Task: estimate the the study of doping limits (r²SCAN+rVV10, against HSE06's band edges) result for In4Se6Zr (space group P-3m1).
Answer: p-type doping limit relative to the valence band maximum 0.09 eV and n-type doping limit below the conduction band minimum -0.47 eV

Q: What does the study of doping limits (r²SCAN, against HSE06's band edges) give for zinc cyanamide (ZnCN2) (space group P4122)?
A: The p-type doping limit relative to the valence band maximum is 0.69 eV and the n-type doping limit below the conduction band minimum is 0.07 eV.

Q: What does the study of doping limits (r²SCAN+rVV10, against HSE06's band edges) give for CuPSe2 (space group C2/c)?
A: The p-type doping limit relative to the valence band maximum is -1.13 eV and the n-type doping limit below the conduction band minimum is 0.49 eV.

Q: What does the study of doping limits (r²SCAN, against HSE06's band edges) give for bixbyite-type N2OZr2 (space group Ibca)?
A: The p-type doping limit relative to the valence band maximum is 2.05 eV, the n-type doping limit below the conduction band minimum is 0.64 eV and the doping limit (lesser of n-type and p-type) is 0.64 eV.

Task: estimate the the study of doping limits (r²SCAN+rVV10, against HSE06's band edges) result for CdMg4Se4Te (space group Imm2).
Answer: p-type doping limit relative to the valence band maximum -0.33 eV, n-type doping limit below the conduction band minimum -0.06 eV and higher of the two doping limits, each measured into the gap from its band edge -0.06 eV

Task: estimate the the study of doping limits (r²SCAN+rVV10, against HSE06's band edges) result for Ac3AsNSb (space group P21/c).
Answer: p-type doping limit relative to the valence band maximum 0.22 eV and n-type doping limit below the conduction band minimum -1.07 eV

Q: What does the study of doping limits (r²SCAN+rVV10, against HSE06's band edges) give for K3LiSi4 (space group P213)?
A: The p-type doping limit relative to the valence band maximum is 1.06 eV, the n-type doping limit below the conduction band minimum is 0.49 eV and the doping limit (lesser of n-type and p-type) is 0.49 eV.

Task: estimate the the study of doping limits (r²SCAN+rVV10, against HSE06's band edges) result for S3Se3Ti2 (space group Pm).
Answer: p-type doping limit relative to the valence band maximum -0.15 eV and n-type doping limit below the conduction band minimum -0.41 eV

Task: estimate the the study of doping limits (r²SCAN+rVV10, against HSE06's band edges) result for CaMgSSe (space group R3m).
Answer: p-type doping limit relative to the valence band maximum -0.19 eV, n-type doping limit below the conduction band minimum 0.23 eV and higher of the two doping limits, each measured into the gap from its band edge 0.23 eV

Task: estimate the the study of doping limits (r²SCAN+rVV10, against HSE06's band edges) result for GeNiZr half-Heusler.
Answer: p-type doping limit relative to the valence band maximum -0.35 eV and n-type doping limit below the conduction band minimum -1.03 eV

Task: estimate the the study of doping limits (r²SCAN+rVV10, against HSE06's band edges) result for Li2MgAl4Te8 (space group C2).
Answer: p-type doping limit relative to the valence band maximum 0.80 eV, n-type doping limit below the conduction band minimum 1.19 eV and doping limit (lesser of n-type and p-type) 0.80 eV

Q: What does the study of doping limits (r²SCAN+rVV10, against HSE06's band edges) give for CCa4N4 (space group Pnma)?
A: The p-type doping limit relative to the valence band maximum is 0.57 eV, the n-type doping limit below the conduction band minimum is 0.34 eV and the higher of the two doping limits, each measured into the gap from its band edge is 0.57 eV.

Task: estimate the the study of doping limits (r²SCAN, against HSE06's band edges) result for Hf2O6Th (space group P-31m).
Answer: p-type doping limit relative to the valence band maximum 1.59 eV and n-type doping limit below the conduction band minimum 0.41 eV

Q: What does the study of doping limits (r²SCAN, against HSE06's band edges) give for C3In2N6 (space group R-3c)?
A: The p-type doping limit relative to the valence band maximum is 1.37 eV and the n-type doping limit below the conduction band minimum is -0.35 eV.

Q: What does the study of doping limits (r²SCAN, against HSE06's band edges) give for titanium dioxide (TiO2) (space group Cmcm)?
A: The p-type doping limit relative to the valence band maximum is 1.54 eV and the n-type doping limit below the conduction band minimum is -0.51 eV.

Task: estimate the the study of doping limits (r²SCAN, against HSE06's band edges) result for K2NbO6Ta (space group P4mm).
Answer: p-type doping limit relative to the valence band maximum 0.95 eV and n-type doping limit below the conduction band minimum -1.23 eV